Calculations on a single Ga atom adsorbed on Mo(110) with r2SCAN+rVV10 (remark: this method missed its lab check on barriers) yield an E_a for hopping along the fast-diffusion direction of 0.472 eV.